First-principles data

Task: estimate the Boltzmann equation in r²SCAN result for orthorhombic beryllium silicon nitride (Pna2_1) (temperature: 500).
Answer: isotropic average of the lattice thermal conductivity tensor at 500 K (Boltzmann transport, r2SCAN meta-GGA) 66.48 W/m-K, smallest eigenvalue of the κ_L tensor at 500 K (r2SCAN-BTE) 63.83 W/m-K, anisotropy factor κ_lat(max)/κ_lat(min) at T = 500 K from the BTE with the r2SCAN meta-GGA 1.08, average relative linewidth ⟨Γ/ω⟩ at 500 K from the r2SCAN phonon Boltzmann equation 0.37 % and proportion of κ_L due to wave-like phonon tunnelling at 500 K (Boltzmann equation, r2SCAN) 0.75 %